DFT results

| Formula | Case | Functional | Remark | Result |
|---|---|---|---|---|
| Hf(N(CH3)2)2(NH3)Cp adsorbed on Hf/N-terminated HfN(100) | - | rev-vdW-DF2 | this method missed its lab check; the program warned about an electronic state | ΔE_form (ref. Hf(s), CH4(g), NH3(g), H2(g)) 4.97 eV |
| aqueous conversion of [Cu(C3H6NO2)(H2O)] (T-shaped, singlet, ligand bound by 1 amine N and 1 carboxyl O) to [Cu(C3H6NO2)(H2O)2] (T-shaped, singlet, ligand bound by 1 amine N) | balanced by liquid water; ligand, in any protonation state: β-alaninate | LC-ωPBE-D3(BJ)/SMD//B3LYP-D4 with no outer waters | not checked against measurements | standard Gibbs free energy change at 25 °C 16.1 kJ mol⁻¹ |
| niobium adatom on ruthenium (0001) | - | PBEsol | the same calculation in r2SCAN+rVV10 missed its lab check on metal adatoms | adatom adsorption energy E_ads (gas-phase atom as zero, negative if bound) -7.657 eV |
| bare Cu(111) slab | reaction Ru(tmm)(CO)3 → Ru(CO)3* + tmm* (Ru(tmm)(CO)3 = tricarbonyl(trimethylenemethane)ruthenium) at a full inhibitor layer of benzotriazole (bound by benzotriazole → C6H4N3* + ½ H2; 4.7 per nm²), slab cell with a surface area of 1.48 nm² | rev-vdW-DF2//r²SCAN+rVV10 | not checked against measurements; a surface atom is drawn up, over an unknown barrier; from a constrained structure, not a true saddle; its electronic state is in doubt | ΔE_TS (vs. separated reactants) 3.38 eV; surface reaction barrier starting from the adsorbed state 3.74 eV; transition-state destabilization by the inhibitor (positive if raised), inhibited minus uninhibited surface at their respective best sites 3.38 eV |